First-principles data

With r²SCAN, we obtain for a free-standing 2D crystal of GeAs a valence band maximum below the vacuum level of 5.5 eV.